DFT results

Calculations on Fe3KO7Ti [P312, No. 149] with r²SCAN+U yield a cell volume per atom of 13.3 Å³/atom.

With DFT (PBE), we obtain for Ti5NbCo2 [P-4m2] a cell volume per atom of 15.1 Å³/atom.